Formula, Symmetry, Method, Result
C11H19N4O4P, P-1, r2SCAN+rVV10 shifted to the HSE06 gap, "refractive index (589 nm, 57° from c) 1.64; refractive index (589 nm, 38° from c) 1.65; refractive index n at 42° from [010] (λ = 589 nm) 1.75"
Sc3SnS6, R-3, r2SCAN shifted to the HSE06 gap, refractive index perpendicular to the c axis at 589 nm 3.34; refractive index along the c axis at 589 nm 2.74
natisite-type lithium titanium silicate, -, r2SCAN shifted to the HSE06 gap, refractive index perpendicular to the c axis at 589 nm 1.80; refractive index along the c axis at 589 nm 1.89
calcium magnesium oxide, Pmmn, r2SCAN shifted to the HSE06 gap, index of refraction along a at a wavelength of 589 nm 1.81; b-axis refractive index at 589 nm 1.82; refractive index along the c axis at 589 nm 1.81
Sr2InS4, P-1, r2SCAN+rVV10 shifted to the HSE06 gap, "refractive index n at 27° from [010] (λ = 589 nm) 2.28; refractive index at 589 nm in a direction 27° from the a axis 2.33; refractive index (589 nm, 27° from c) 2.34"
BaIn2ThCl8, Pmmm, r2SCAN+rVV10 shifted to the HSE06 gap, index of refraction along a at a wavelength of 589 nm 1.98; b-axis refractive index at 589 nm 2.05; refractive index along the c axis at 589 nm 1.99
La2MgO2Se2, P-4m2, r2SCAN shifted to the HSE06 gap, refractive index perpendicular to the c axis at 589 nm 2.38; refractive index along the c axis at 589 nm 2.30
barium triselenide, P-421m, r2SCAN+rVV10 shifted to the HSE06 gap, refractive index perpendicular to the c axis at 589 nm 3.10; refractive index along the c axis at 589 nm 2.95